Calculated properties

Ca3SnF2 (space group Cmcm), +1.6% biaxial strain in the (001) plane, other dimensions held / HSE06 / calculated min. direct gap: 1.500 eV
ordered InAs$_{0.8}$Sb$_{0.2}$ (space group R3m, no. 160), at p = 1 GPa / PET-OMAD-S (machine-learned potential) / lowest optical-branch frequency at the BZ center (negative for an imaginary mode): 27.30 cm^-1
CdMgO$_{5}$Zn$_{3}$ (space group Imm2, no. 44) / PBEsol / lowest optical-branch frequency at the BZ center (negative for an imaginary mode): 58.94 cm^-1
Rh2ZnMg (space group P4/mmm) / AM05 / formation enthalpy: -0.35 eV per atom
CaCl$_{4}$Ge (space group C2/m, no. 12) / rVV10 / V/N: 26.7 Å³ per atom
Cu$_{2}$Sc$_{3}$Zr (space group P4/mmm, no. 123), +2.4% (001) biaxial strain / LDA (VWN) / calculated E$_{gap}$: 0.00 eV
In3Al4P4Sb3 (space group R3m) / r2SCAN / formation enthalpy: -0.33 eV per atom
4H-Ag (space group P6$_{3}$/mmc, no. 194), uniaxially strained by +2.4% along [11$\bar{2}$0], zero transverse strain / MACE-MPA-0 (machine-learned potential) (remark: without LO-TO splitting) / highest optical phonon frequency at Γ: 139 cm^-1
rock-salt MgSe (space group Fm-3m), +3% biaxial strain in the (110) plane / PBEsol / V/N: 21.1 Å³ per atom
Mn$_{3}$MoS$_{8}$ (space group R$\bar{3}$m, no. 166) / TM (remark: doubtful: it includes the strain energy of another functional's geometry) / formation enthalpy: -0.63 eV per atom
AsBaPt$_{2}$ (space group I$\bar{4}$2d, no. 122), at p = 1.5 GPa / PBEsol / V/N: 26.5 Å³ per atom
Au$_{3}$Bi$_{2}$CsK$_{2}$ (space group R$\bar{3}$m, no. 166) / SevenNet-l3i5 (machine-learned potential) / lowest optical-branch frequency at the BZ center (negative for an imaginary mode): -27.96 cm^-1
Al$_{2}$GaP$_{3}$ (space group Cmc2$_{1}$, no. 36) / PBEsol / V/N: 20.3 Å³ per atom
Al3As2Sb (space group Imm2) / vdW-DF3-opt1 / electron effective mass m*: 0.33 m0
Y3Zr2N4 (space group P-3m1) / LDA (remark: doubtful: it includes the strain energy of another functional's geometry) / formation enthalpy: -1.89 eV per atom
GaH$_{6}$Y (space group R$\bar{3}$m, no. 166) / PET-OMat-S (machine-learned potential) (remark: without LO-TO splitting) / highest optical phonon frequency at Γ: 1537 cm^-1
ScS (space group P-6m2), on the lattice of ScSe / HSE06 / D(E) averaged from about 0.2 eV below to about 0.2 eV above E$_{F}$: 1.213 states/eV per atom / mean magnitude of the group velocity on the Fermi surface: 2.621 10⁵ m/s
Co$_{2}$MnSc$_{2}$Sn (space group P$\bar{3}$m1, no. 164) / PBEsol / B$_{0}$: 108 GPa
S$_{3}$Sr (space group P$\bar{4}$2$_{1}$m, no. 113) / r2SCAN / V/N: 22.6 Å³ per atom
ordered Ge$_{0.125}$Si$_{0.875}$ (space group P$\bar{4}$m2, no. 115), (001) biaxial strain, ε$_{∥}$ = +4.5%, ε$_{⊥}$ = 0 / PBEsol / total energy per atom referenced to zero strain: 49.34 meV/atom / avg. in-plane stress (+ = tension): 7.866 GPa
half-Heusler GeHfPt, +1.6% (111) biaxial strain / HSE06 / calculated E$_{gap}$: 1.30 eV
Ni4TeS3 (space group Pm), +1.5% uniaxial strain along [100], other dimensions held / r²SCAN+rVV10+SOC / D(E) averaged from about 0.2 eV below to about 0.2 eV above E$_{F}$: 0.714 states/eV per atom
CuKMgS$_{2}$ (space group P2/c, no. 13), shear strain of +3% between the [001] and [010] directions / HSE06+BSE / binding energy of the lowest Q = 0 exciton: 0.577 eV / n at 589 nm including e–h interaction: 2.267
Ge5S2Se2Te (space group R3m) / PBEsol (remark: without LO-TO splitting) / highest optical phonon frequency at Γ: 248 cm^-1